Computed values

Compound  Space group  Method  Remark  Formation energy [eV per atom]
ordered Cd0.5Zn0.5O  P4/mmm  PBE+D3(BJ)  -  -1.0
MnFePtNi9  P4mm  revPBE  doubtful: it includes the strain energy of another functional's geometry  -0.1